We ran rev-vdW-DF2 on VSnS2Se2 (space group Pm) and found that its volume is 22 Å³ per atom.